DFT results

crystal & symmetry & theory & ΔHf [eV/atom] & experiment \\
\hline
Cs2GeOSeS & C2/m, No. 12 & r²SCAN+rVV10 & -1.41 & - \\
elpasolite CABB & - & r²SCAN+rVV10 & -1.30 & - \\
HgIn5Br6 & C2/m & r²SCAN+rVV10 & -0.63 & - \\
Rb2TiBr6 & Fm-3m & r²SCAN+rVV10 & -1.71 & formation enthalpy -1517 kJ/mol \\
Sr2SnSbP & P21/m & r²SCAN+rVV10 & -0.94 & - \\
SnP2 & Pa-3 & r2SCAN & -0.04 & - \\
Sr3AuAl3Si2 & P-62m, No. 189 & r2SCAN & -0.46 & - \\
Li2CdPb & F-43m & r2SCAN & -0.30 & - \\
LaIn(PO4)2 & P-3, No. 147 & r2SCAN & -2.72 & - \\
FrV5Te8 & C2/m, No. 12 & r²SCAN+rVV10 & -0.66 & - \\
SrCrSn(PO4)3 & R-3, No. 148 & r²SCAN+U & -2.61 & - \\
Tl5AgI4Br2 & Amm2, No. 38 & r²SCAN+rVV10 & -0.64 & - \\
HfTeSe4 & C2/m, No. 12 & r²SCAN+rVV10 & -0.76 & - \\
Ca3Y3Pd4 & Amm2, No. 38 & r2SCAN & -0.67 & - \\
Li3SbSe4 & I-42m, No. 121 & r²SCAN+rVV10 & -0.88 & - \\
CsPuF3 & C2/m, No. 12 & r2SCAN & -3.31 & - \\
CsUVO6 & P21/c, No. 14 & r2SCAN & -2.94 & - \\
SrCaNi(PO4)2 & P-1 & r²SCAN+U & -2.81 & - \\
Sr2CuAgSb2 & P-6m2, No. 187 & r²SCAN+rVV10 & -0.83 & - \\
BaYCu10 & Pmmm, No. 47 & r2SCAN & -0.07 & - \\
Ba2InZrO6 & Fm-3m, No. 225 & r2SCAN & -2.80 & - \\
Cu3Ni4NbO12 & Im-3, No. 204 & r²SCAN+U & -1.10 & - \\
ZrRhPdPt & Pmmm, No. 47 & r2SCAN & -0.91 & - \\
ScZrAl2 & Pmma, No. 51 & r2SCAN & -0.47 & - \\
BaAg3Al5 & Cmcm, No. 63 & r2SCAN & -0.20 & - \\
Li3Mg2PdO6 & C2/m, No. 12 & r2SCAN & -1.93 & - \\
Gd4Po3S4 & C2/m & r²SCAN+rVV10 & -1.87 & - \\
SrAu4ZnIn & I-4m2, No. 119 & r2SCAN & -0.49 & - \\
VFeNiRu & Pmmm, No. 47 & r2SCAN & -0.16 & - \\
LaRhPdGa2 & P4/nmm, No. 129 & r2SCAN & -0.90 & - \\
Tl4OBrF & P21/m & r²SCAN+rVV10 & -1.04 & - \\
C7H4BrN & P21/c & r²SCAN+rVV10 & 0.11 & - \\